Compound & Symmetry & Theory & Result \\
\hline
PdSiF6 & R-3 & r2SCAN & μ_0M_s 0.25 T \\
Ca3MnP3 & Imm2 & r2SCAN & μ_0M_s 0.29 T; DOS spin polarization at EF 100 % \\
Sc3IBr7 & Cm & r2SCAN+rVV10 & μ_0M_s 0.035 T; DOS spin polarization at EF 100 % \\
Y2AuSn2 & C2/m & r2SCAN & μ_0M_s 0.027 T; DOS spin polarization at EF -20 % \\